DFT results

Within r2SCAN+rVV10, SnCl4 adsorbed on a-SiO$_{2}$ with an OH site density of 4.1 sites/nm² (1.45 nm² cell) (remark: one patch of a glass that a learned potential made; the slab has a lower form) is found to have a nearest-neighbor distance from the molecule's Cl to surface H of 2.41 angstrom and a net QTAIM (Bader) charge of the adsorbed species of 0.02 e.